First-principles data

Formula	Space group	System	Theory	Result
Eu3Bi2S4F4	I4/mmm	-	HSE06+D3(BJ)	near-Fermi-level density of states (DOS, window half-width ≈ 0.4 eV) 1.013 states/eV per atom; spin polarisation in the vicinity of the Fermi level 88.38 %; largest atomic spin magnetic moment 6.869 Bohr magnetons
ScCoZn	P31m	-	HSE06	near-Fermi-level density of states (DOS, window half-width ≈ 0.4 eV) 0.533 states/eV per atom
Rh2PdAl3	P4/mmm	Ni substituting for Pd, 1 in 4	MVS	near-Fermi-level density of states (DOS, window half-width ≈ 0.4 eV) 0.361 states/eV per atom
Y2Ni3TlGe4	P-4m2	-	SG4	near-Fermi-level density of states (DOS, window half-width ≈ 0.4 eV) 0.386 states/eV per atom
AlB2N2P	P3m1	C_P center (3-fold site), 25% C doping	r2SCAN+rVV10	near-Fermi-level density of states (DOS, window half-width ≈ 0.4 eV) 0.073 states/eV per atom
ZrCu6Ga6	C2/m	neutral Ga vacancy (site 1 of 3), 26-atom cell	HSE06	near-Fermi-level density of states (DOS, window half-width ≈ 0.4 eV) 0.283 states/eV per atom
Ru2Co3NiAl6	Pmmm	C_i× center, 24-atom supercell	r²SCAN	near-Fermi-level density of states (DOS, window half-width ≈ 0.4 eV) 0.310 states/eV per atom; spin polarisation in the vicinity of the Fermi level 23.30 %; net spin magnetic moment per cell 3.525 Bohr magnetons; largest atomic spin magnetic moment 0.845 Bohr magnetons
PdSe	P42/m	-	r²SCAN	near-Fermi-level density of states (DOS, window half-width ≈ 0.4 eV) 0.353 states/eV per atom